Calculated properties

Si2GeC (P-4m2, tetragonal); LDA; density of states within about 0.4 eV of the Fermi level 0.167 states/eV per atom
TaZnGaMg intermetallic (I-4m2, tetragonal); PBEsol; volume 16.1 Å³ per atom
MgBeSbH (P3m1, trigonal); r2SCAN; density 4.176 g/cm³; mean distance to the nearest neighbour 1.889 Å; lattice constant a 3.942 Å; lattice constant c 4.611 Å; mean distance from the Mg site to its 3 nearest neighbours 2.280 Å
BaIn2PbO6 (R-3); HISS; elastic constant C33 129.2 GPa; elastic constant C44 23.46 GPa; Poisson's ratio (Hill average) 0.302; longitudinal speed of sound in a polycrystal 4.842 km/s; transverse speed of sound in a polycrystal 2.579 km/s; elastic Debye temperature 333.0 K
Hf2ZrSnSe8 (P3m1), +3.6% shear strain between [11-20] and [0001]; PET-OMat-S+D3(BJ) (machine-learned potential); energy relative to the unstrained cell 1.374 meV/atom; shear stress 0.480 GPa
ordered Mg2.5Cd0.5Pt2Au (I4/mmm, tetragonal), pressurized to 15 GPa; OFR2; volume 14.7 Å³ per atom
ScLiZnAl intermetallic (F-43m, cubic); PBEsol; bulk modulus 74 GPa
cubic BAs (F-43m); BEEF-vdW; calculated band gap 1.34 eV; vs lab value: band gap 1.82 eV (zincblende)
LuAl2Si2 (P-3m1); rev-vdW-DF2; lowest optical phonon at the zone centre (negative if imaginary) 93.74 cm⁻¹
CsNaZrF6 (P312); r2SCAN; static dielectric constant 5.2
palmierite-type Ba3Nb2O8, under biaxial strain of -3% in the (10-10) plane, other dimensions fixed; PBEsol; energy relative to the unstrained cell 21.67 meV/atom; mean in-plane stress, positive in tension -7.384 GPa
scandium sodium telluride (ScNaTe2) (P-3m1, trigonal); PBEsol (remark: doubtful: two programs disagree under PBEsol); lattice thermal conductivity along the c axis at 300 K 1.555 W/(m K)
HfPdAuGa intermetallic (F-43m, cubic); r2SCAN; formation energy -0.57 eV per atom
hafnium iridium boride (HfIr2B2) (I4/mmm, tetragonal); PBEsol (remark: without LO-TO splitting); highest zone-center phonon 618 cm⁻¹
Pb3CdSSe3 (R3m, rhombohedral); r2SCAN; lattice constant a 4.239 Å; lattice constant c 41.63 Å; density 7.713 g/cm³; mean distance to the nearest neighbour 2.970 Å
scandium niobium aluminum carbide (Sc2NbAlC) (P4/mmm, tetragonal), at the lattice parameters of Sc2ZrAlC; PBEsol; resistivity times mean free path, ρλ (along c) 11.85 10⁻¹⁶ Ω m²